* ScPt2Si2 (P4/nmm): PBEsol bulk modulus B 176 GPa
* Ru3Pt2Ni (Cm): SevenNet-l3i5 (machine-learned potential) bulk modulus B 252 GPa
* ZrCuSn (P63mc): MACE-MPA-0 (machine-learned potential) bulk modulus B 117 GPa
* Pd4AgSn (C2/m): PBEsol bulk modulus B 171 GPa
* SrMnTeO6 (P312): PET-OMat-S (machine-learned potential) bulk modulus B 95 GPa
* ScFe6Ge4 (R-3m): PBEsol (remark: not the ground state) bulk modulus B 161 GPa
* ordered SnS0.5Te0.5 (Pmc21): r2SCAN bulk modulus B 22 GPa
* Nb2Co2Cu (P4/mbm): r2SCAN bulk modulus B 204 GPa
* SrCaIrPtSn4 (Amm2): r2SCAN bulk modulus B 69 GPa
* CsKPb2Br6 (Amm2): PET-MAD-S 1.6 (machine-learned potential) bulk modulus B 19 GPa
* Mg6CoNiAu4 (I4/mmm): SevenNet-l3i5 (machine-learned potential) bulk modulus B 84 GPa
* Ti7Nb3 (C2/m): PBEsol bulk modulus B 129 GPa [experimental value: Ti0.7Nb0.3 (alloy, β (bcc), Im-3m): bulk modulus = 118.7 GPa (single crystal, from single-crystal elastic constants)]